Calculated properties

According to ωB97X-D3(BJ), the transition state of the gas-phase protolysis Ta(CH3)3Cl2 + CH3C(O)OH → Ta(CH3C(O)O)(CH3)2Cl2 + CH4 (singlet path) has an imag. freq. (abs. value) of 787 cm-1 and a net charge of the first reactant fragment from Hirshfeld population analysis of -0.10 e.
At the ωB97X-D3(BJ) level, the activated complex in the gas-phase protolytic reaction between TaBr<sub>5</sub> and H<sub>2</sub>O<sub>2</sub> that yields Ta(OOH)Br<sub>4</sub> and HBr (along the singlet reaction coordinate) shows an imag. freq. (abs. value) of 560 cm-1 and a net charge of the first reactant fragment from Hirshfeld population analysis of 0.04 e.